First-principles data

Task: estimate the DFT (PBE) result for AlAs2Ga [P3m1, No. 156].
Answer: hole conductivity effective mass (directional harmonic mean) 0.143 m_0